{"compound": "elemental silicon", "space_group": "Fd-3m", "system": "F interstitial at the perfect screw (0°) dislocation, Burgers vector 1/2⟨110⟩, line along ⟨110⟩, core structure: glide set, reconstructed with a double period, one defect per 15.4 Å of line", "method": "r2SCAN meta-GGA", "shortest interatomic distance to F at the core in charge state +1 [Å]": 1.86, "q_Löwdin(F) at the dislocation core, defect charge q = +1 [e]": -0.42, "core-centre distance of the minimum-energy site, charge +1 [Å]": 0.4, "excess Voronoi cell volume in the defect-free core at its preferred segregation site (charge state +1) [%]": 2.9}
{"compound": "m-zirconium(IV) oxide", "system": "substitutional C impurity at the O site paired with a substitutional Y impurity at the Zr site, charge 0, spin 1/2, on the O site with 3 Zr at a mean 2.09 Å, about C1 symmetry, nucleus: Zr with 7 O at 2.07 to 2.26 Å, 3.12 Å from the atom with the most spin", "method": "DD-PBE0 on HSE06 geometries", "⁹¹Zr quadrupole coupling constant CQ [MHz]": -40.3, "net unpaired spin inside the atomic Voronoi polyhedron [electrons]": 0.009}
{"compound": "alpha-cristobalite SiO2 (101) surface carrying 4.9 × 10¹⁴ single silanols/cm²", "system": "band of the O-H stretch of hydrogen-bonded OH bonded to Si (the higher in wavenumber of 2 such; one mode per cell) at the reacting site before the step Ta-O-H* + HfCl4 → Ta-O-HfCl3* + HCl (earlier: TaCl5 binds at O-H and loses Cl as HCl, then H2O replaces the grafted group's Cl with OH, releasing HCl (four times)), 1.6 nm² supercell", "method": "r2SCAN+rVV10", "avg. bond length (stretching bonds) [Å]": 0.972, "longitudinal interatomic force constant (Cartesian IFC) of the bond [eV/Å²]": 45.3, "H···O hydrogen bond distance [Å]": 2.16}
{"compound": "fluorinated monoclinic HfO2(-111), with 18.3 F per nm²", "system": "one impact of a neutral 25 eV Ar atom, incident at 30° from the normal, on a line that passes 1.02 Å from F 1.2 Å above the top and 1.97 Å from F 1.0 Å above the top, slab at 0 K", "method": "r2SCAN molecular dynamics", "remark": "the total energy wasn't well conserved; one trajectory, not a mean", "maximum recoil energy of any O target atom [eV]": 2.25, "maximum recoil energy of any Hf target atom [eV]": 1.99, "maximum recoil energy of any F target atom [eV]": 7.88}
{"compound": "amorphous In-Ga oxide (In:Ga = 2:1)", "system": "In atom (bonded to 4 O; 3.25 Å from the defect) at an O vacancy holding one H (charge -1; as H on metal; the missing O was bonded to 3 In and 1 Ga; nearest metals In at 1.9 Å, Ga at 2.1 Å, In at 2.1 Å, In at 2.6 Å and In at 3.3 Å)", "method": "r2SCAN meta-GGA", "remark": "such values missed their lab check, which had only other elements; a learned potential made the glass; the structure isn't a minimum in HSE06; it may ionize in a larger cell; metals trap two of the electrons, and in HSE06 such forms are almost never as stable as charge +1", "¹¹⁵In quadrupolar coupling constant C_Q [MHz]": 110, "EFG asymmetry parameter η": 0.83}
{"compound": "zinc-blende CdTe", "space_group": "F-43m", "system": "Pd on Cd's site", "method": "r2SCAN+rVV10 with HSE06 band edges", "remark": "a charge may not be stable", "lowest stable net charge [e]": -2}
{"compound": "ordered Hf0.5Zr0.5O2", "space_group": "Pc", "system": "substitutional W impurity at the Hf site paired with a Hf-site vacancy, polar orthorhombic phase, Hf and Zr in alternate (001) planes, charge -1, spin 1/2, about C1 symmetry, nucleus: Hf with 7 O at 2.02 to 2.29 Å, 3.26 Å from the atom with the most spin", "method": "HSE06 hybrid DFT", "remark": "this charge is never the stable one; the isotropic part lacks core polarization", "A_iso(¹⁷⁷Hf) [MHz]": -2.70, "axial part (A∥ − A_iso)/2 of the ¹⁷⁷Hf hyperfine tensor [MHz]": -0.12}
{"compound": "β-Si3N4(0001) with 6.0 NH2 and 6.0 NH per nm²", "system": "reaction N-H* + BF3 → N-BF2* + HF (first ligand exchange), 1.50 nm² cell", "method": "transition-state theory on HSE06-D3(BJ)//r2SCAN+rVV10 with a ωB97M-V cluster correction", "remark": "r2SCAN+rVV10 missed its lab check on barriers; a lower path may exist", "lg(r/s⁻¹) per vacant site for reaction from the gas phase at 300 °C and 1 Torr": -1.7, "lg(r/s⁻¹) per vacant site for reaction from the gas phase at 400 °C and 1 Torr": -1.3, "log_10 k(100 °C) for barrier crossing by the adsorbed reactant (k in s⁻¹)": -9.2, "log_10 k(200 °C) for barrier crossing by the adsorbed reactant (k in s⁻¹)": -4.6, "log_10 k(300 °C) for barrier crossing by the adsorbed reactant (k in s⁻¹)": -1.6, "log_10 k(400 °C) for barrier crossing by the adsorbed reactant (k in s⁻¹)": 0.5}
{"compound": "gas-phase dissociative ionization e⁻ + MgCl(OtBu) → Mg(OtBu)⁺ (rearranged) + Cl + 2 e⁻", "method": "CCSD(T)//ωB97X-D3(BJ)", "remark": "not checked against measurements", "0 K thermochemical threshold energy [eV]": 11.87}
{"compound": "monoclinic gallium sesquioxide", "system": "substitutional Be impurity at the Ga site paired with H at an interstitial site, most stable configuration of each charge state", "method": "HSE06 hybrid DFT", "remark": "not checked against measurements", "relaxation volume ΔV_rel of the 0 charge state [Å3]": -6.2, "biaxial strain coefficient of the formation energy, (001) plane, tensile strain positive, charge state q = 0 [meV/%]": 115, "formation energy change per unit tensile strain under [100] uniaxial stress, defect charge 0 [meV/%]": 3}
{"compound": "iridium monosilicide", "space_group": "Pnma", "system": "solute Sn atoms, rich limits from the elemental reference phases or the onset of spontaneous vacancy formation, neglecting secondary compound phases", "method": "RPBE on r2SCAN geometries", "remark": "the same calculation in r2SCAN missed its lab check; this route is in doubt", "activation energy for Si-vacancy-mediated diffusion at equilibrium under Ir-rich conditions, referenced to the most stable site [eV]": 2.89, "equilibrium activation energy for diffusion by the Si vacancy mechanism, relative to its most stable site (Si-rich limit) [eV]": 4.85}
{"compound": "amorphous In-Zn mixed oxide with a molar In-to-Zn ratio of 1:2", "system": "O atom (bonded to 4 Zn; 3.81 Å from the defect) at interstitial H (charge -1; as a hydroxyl; nearest metals In at 2.4 Å, Zn at 2.5 Å, Zn at 2.5 Å, In at 2.6 Å and Zn at 3.4 Å)", "method": "HSE06 on r2SCAN geometries", "remark": "such values missed their lab check; a learned potential made the glass; it may ionize in a larger cell; metals trap two of the electrons, and in HSE06 such forms are almost never as stable as charge +1", "C_Q(¹⁷O) [MHz]": -2.62}
{"compound": "borosilicate glass (Si30B8O72 model, Si:B = 15:4)", "system": "reaction Si-O + H2 → Si-H + H-O of one molecule with one Si-O bond, at the TS for cleavage of one typical Si–O bond (length 1.62 Å, Si–O–Si angle 136°, Si center bound to 4 O, departing O to 2 Si)", "method": "r2SCAN+rVV10", "remark": "the glass is a bond-switching model", "imaginary frequency (rest of the glass fixed) [1/cm]": 915, "distance between the attacked Si and the leaving O [Å]": 1.81, "Si–H distance (attacked atom to the molecule's attacking atom) [Å]": 1.65, "H···H distance (attacking atom of the molecule to transferred atom) [Å]": 1.23, "interatomic distance between the departing O and the migrating H [Å]": 1.08}
{"compound": "gaseous CoFCl2", "system": "name: dichlorofluorocobalt", "method": "r2SCAN-D4//ωB97X-D3(BJ)", "remark": "not checked against measurements; this method's vertical and adiabatic electronic energies are in an impossible order, so at least one is poor", "IE_v [eV]": 11.09, "adiabatic ionisation energy to the rearranged cation [eV]": 11.64}
{"compound": "amorphous Ga-Zn mixed oxide with a molar Ga-to-Zn ratio of 2:1", "system": "O atom (bonded to 2 Ga and 1 Zn; 2.48 Å from the defect) at interstitial H (charge +1; as a hydroxyl; nearest metals Ga at 2.4 Å, Ga at 2.4 Å, Ga at 2.6 Å, Ga at 2.9 Å and Ga at 2.9 Å)", "method": "LAK on r2SCAN geometries", "remark": "such values missed their lab check; a learned potential made the glass; includes a lasting rearrangement of the glass", "C_Q(¹⁷O) [MHz]": 5.76}
{"compound": "ZnTe:Al (F-43m, [Al] = 1.1×10²¹ cm⁻³, 6.25% of the Zn sublattice)", "system": "ordered neutral dopants, r2SCAN+rVV10 lattice parameters of the pristine host, spin-orbit coupling neglected", "method": "r2SCAN meta-GGA", "remark": "the same calculation in HSE06 missed its lab check; the sampled k-points may miss some valleys", "εF − εv [eV]": 2.499, "absorption-edge blueshift [eV]": 0.723, "electron conductivity effective mass [m_0]": 0.285, "unscreened plasma energy ħω_p [eV]": 2.32}
{"compound": "4H-SiC", "space_group": "P63mc", "system": "Be on Si's site next to interstitial F, 4H polytype, charge -1, C1 symmetry, atom: the defect's F, with 1 C and 1 Be as neighbours", "method": "r2SCAN meta-GGA", "C–F–Be bond angle [degrees]": 149}
{"compound": "amorphous In-Ga mixed oxide with a molar In-to-Ga ratio of 1:2", "system": "H atom (neighbours In at 1.87 Å (which has 5 O), In at 1.96 Å (6 O); nearest O at 2.39 and 2.44 Å) at an O vacancy with one H 2.5 Å away (charge 0; as H on metal; the missing O was bonded to 1 In and 3 Ga; the metals nearest to the vacant site are Ga at 1.8 Å, Ga at 2.0 Å, Ga at 2.3 Å, In at 2.6 Å and Ga at 3.2 Å)", "method": "LAK on r2SCAN geometries", "remark": "not checked against measurements; a learned potential made the glass; this form is never the stable one in HSE06", "A_iso(¹H) [MHz]": 46.6, "¹H HFCC (smallest-magnitude principal component) [MHz]": 44.0, "¹H A-tensor principal value (middle by absolute value) [MHz]": 44.6, "principal ¹H hyperfine coupling constant of greatest magnitude [MHz]": 51.3}
{"compound": "diffusion of the interstitial N along the coincidence interface of tetragonal MoSi2(110) with N-terminated TiN(111)", "system": "matched at 4:9 surface cells, rotated by 0.1°, TiN strained by 0.9% and 0.6%", "method": "RPBE", "remark": "the same calculation in r2SCAN missed its lab check; an idealized interface", "E_segr vs the same defect in bulk MoSi2 (<0 = bound) [eV]": -2.91}
{"compound": "amorphous Ga-Zn mixed oxide with a molar Ga-to-Zn ratio of 1:5", "system": "O atom (bonded to 1 Ga and 2 Zn; 2.81 Å from the defect) at an O vacancy holding two H (charge 0; as two H on metals; the missing O was bonded to 1 Ga and 3 Zn; nearest metals Ga at 1.8 Å, Zn at 2.0 Å, Zn at 2.7 Å, Zn at 2.8 Å and Zn at 3.1 Å)", "method": "LAK on r2SCAN geometries", "remark": "such values missed their lab check; a learned potential made the glass", "C_Q(¹⁷O) [MHz]": 4.62}
{"compound": "rutile SnO2", "space_group": "P42/mnm", "system": "S on O's site, net spin 1 μB at charge +1 and 0 μB at charge 0", "method": "HSE06 + one-dimensional multiphonon theory", "remark": "one charge is never the lowest (negative U); other routes probably dominate; depends on where the coupling is taken; such values missed their lab check badly, and real capture can be far faster", "direct MPE electron capture cross section at 300 K (initial charge +1) [cm²]": 4.7e-21, "direct MPE electron capture cross section at 150 K (initial charge +1) [cm²]": 2.4e-21, "direct MPE electron capture cross section at 450 K (initial charge +1) [cm²]": 1e-20, "Cn (300 K, direct multiphonon capture, defect charge q = +1 before capture) [cm³/s]": 1.2e-13, "local Arrhenius activation energy of the electron-capture cross-section σn at about 300 K, trap charge +1 before capture [eV]": 0.04}
{"compound": "gas-phase dissociative electron attachment e⁻ + BMe2(CH2SiMe3) → BMe(CH2SiMe3) + CH3⁻", "method": "B2GP-PLYP-D3(BJ)//ωB97X-D3(BJ)", "remark": "not checked against measurements", "0 K thermochemical threshold energy [eV]": 4.36}
{"compound": "the reaction Rh(C2H4)2(acac)* → Rh(C2H4)(acac)* + C2H4* on Rh(211) precovered with 7.9 O per nm²", "system": "1.78 nm² cell, acac: acetylacetonate", "method": "harmonic transition-state theory on r2SCAN+rVV10//rev-vdW-DF2", "remark": "the same calculation in rev-vdW-DF2 missed its lab check on clean surfaces' barriers; the surface itself rearranges; DFT didn't follow the whole path; the slab's lower magnetic state isn't used; may be too fast, as any rise to the separated fragments isn't counted", "200 °C forward rate constant, log10(k/s⁻¹)": 3.6, "300 °C forward rate constant, log10(k/s⁻¹)": 5.2, "400 °C forward rate constant, log10(k/s⁻¹)": 6.4}
{"compound": "clean W(110)", "system": "C atom (bonded to 3 H and N, and to W of the surface) of intact adsorbed Ta(NMe2)5, adsorbed at a surface density of 0.88 × 10¹⁴ per cm²", "method": "r2SCAN ΔSCF on r2SCAN+rVV10 geometries", "remark": "its lab check passed, but had no case like this; partly dissociated, with a bond stretched by over 18%; at best metastable, as a reacted form is lower", "EB(C 1s) (EF = 0, calibrated to one experimental line) [eV]": 285.28}